{"compound": "O1 Zr4", "space_group": "R-3", "method": "GGA-PBEsol", "calculated band gap [eV]": 0.00}
{"compound": "Pr3Ni4Ga4", "space_group": "I-43m", "system": "(211) surface", "method": "RPBE", "remark": "on the Pr side of (211), next to Ga and Pr", "barrier to splitting adsorbed N2 in RPBE [eV]": 1.25, "barrier to splitting gaseous N2 in RPBE [eV]": 0.63, "energy of N2's fragments side by side in RPBE [eV]": -1.04, "transition-state energy for splitting N2 in RPBE [eV]": 0.633}